Ag1 F2 Na1 (P4/mmm, No. 123) / PET-MAD-S 1.6 (machine-learned potential) / energy of mixing from AgF and NaF in the Fm-3m structure: 41.34 meV/atom